Calculated properties

When gaseous W(OMe)3 (name: trimethoxotungsten) is calculated with G0W0@ωB97X-D3(BJ)//ωB97X-D3(BJ) (remark: not checked against measurements), the binding energy of the occupied level numbered 1 from the HOMO, degenerate sets counted once is 6.0 eV, the binding energy of the occupied level numbered 2 from the HOMO, degenerate sets counted once is 6.4 eV, the binding energy of the occupied level numbered 3 from the HOMO, degenerate sets counted once is 10.3 eV, the binding energy of the occupied level numbered 4 from the HOMO, degenerate sets counted once is 10.8 eV, the binding energy of the occupied level numbered 5 from the HOMO, degenerate sets counted once is 11.2 eV and the binding energy of the occupied level numbered 6 from the HOMO, degenerate sets counted once is 11.5 eV.
When SiH3CH3 adsorbed on Ni-terminated δ-Ni2Si(100) (axes b < a < c) precovered with 22.9 Ni per nm² (cell cross-section 1.05 nm^2) is calculated with optB88-vdW//rev-vdW-DF2 (remark: the same calculation in rev-vdW-DF2 missed its lab check on clean surfaces; an adsorbed state may be short-lived; it may split as it lands), the surface binding energy of the adsorbate, Eb (negative if bound) is -1.68 eV and the adsorption energy relative to that on the clean surface (positive = destabilized) is -0.02 eV.
We ran r2SCAN+rVV10 on one Kr atom in a-Zr2Al2O7 (guest in the most stable position of one cell, its centre 2.19 Å from the nearest atom of the empty glass, nearest guest–host pair Kr–O at 2.61 Å) (remark: not checked against measurements; a learned potential made the glass; bonds of the glass change) and found that its E_sol (vs. free gas, < 0 if bound) is 1.93 eV and its E_sol(with ZPE) − E_sol(without ZPE) is 0.03 eV.
When Mo in an interstitial position in wurtzite gallium(III) nitride in P63mc, no. 186 (charge +2, spin 1, about Cs symmetry, nucleus: Mo with 6 N at 2.08 to 2.43 Å and 5 Ga at 2.31 to 2.69 Å, part of the defect and with the most spin) is calculated with r2SCAN on HSE06 geometries (remark: transition-metal guests' couplings missed their lab check; the orbital term is left out, and may be large), the isotropic ⁹⁵Mo hyperfine coupling a is 74.3 MHz and the molybdenum-95 axial hyperfine coupling b (A∥ = a + 2b) is -9.87 MHz.
When gaseous Ru(CO)(PH3) (name: carbonyl(phosphine)ruthenium) is calculated with binary-encounter-Bethe (BEB) theory on G0W0 levels//ωB97X-D3(BJ) (remark: not checked against measurements; a ground state's spin is unsure), the total cross section for ionization by electron impact at 8 eV is 0.340 Å², the total cross section for ionization by electron impact at 10 eV is 1.64 Å², the total cross section for ionization by electron impact at 12 eV is 2.94 Å², the total cross section for ionization by electron impact at 15 eV is 4.90 Å², the total cross section for ionization by electron impact at 20 eV is 8.42 Å² and the total cross section for ionization by electron impact at 30 eV is 12.9 Å².
We ran LAK on r2SCAN geometries on a Zn atom (bonded to 4 O; 3.37 Å from the defect) at an O vacancy holding one H (charge -1; as H on metal; the missing O was bonded to 2 Ga and 1 Zn; nearest metals Ga at 1.6 Å, Zn at 1.8 Å, Ga at 3.1 Å, Zn at 3.4 Å and Ga at 3.5 Å) in amorphous gallium-zinc oxide (2:1 Ga:Zn) (remark: such values missed their lab check; a learned potential made the glass; metals trap two of the electrons) and found that its nuclear quadrupole coupling constant C_Q of ⁶⁷Zn is 30.6 MHz.
When the N-S pair (N_O–S_O) in monoclinic hafnia (charge 0, spin 1/2, on the O site with 4 Hf at a mean 2.20 Å and the O site with 3 Hf at a mean 2.08 Å, about C1 symmetry, nucleus: O with 4 Hf at 2.14 to 2.25 Å, 2.61 Å from the atom with the most spin) is calculated with DD-PBE0 on HSE06 geometries (remark: this charge is never the stable one), the ¹⁷O Fermi contact term is -8.18 MHz, the anisotropic part b of the ¹⁷O hyperfine interaction (A∥ = a_iso + 2b) is -4.04 MHz, the ¹⁷O quadrupole coupling constant is -0.63 MHz and the net unpaired spin inside the atomic Voronoi polyhedron is 0.024 electrons.
When inward migration of atomic nitrogen at the (0001) surface of titanium (1.9 nitrogen atoms nm⁻², surface to subsurface (depth ≤ 2.15 Å), most stable site in each region) is calculated with r2SCAN+rVV10 on rescaled rev-vdW-DF2 geometries (remark: the same calculation in rev-vdW-DF2 missed its lab check; magnetic, but relaxed without spin), the energy barrier for the entire pathway, neglecting zero-point vibrational energy is 0.67 eV.